DFT results

Within B3LYP-D4/C-PCM with no outer waters, aqueous [RuO4(OH)]⁻ (distorted trigonal bipyramidal, singlet) is found to have a shortest bond length from Ru to oxo of 1.696 Å, a longest bond length from Ru to oxo of 1.717 Å and a Ru–OOH distance of 2.236 Å.